{"formula": "ZrHfSe4", "sg": "P-4m2", "xc": "PBEsol", "ΔH_f [eV atom⁻¹]": -1.06}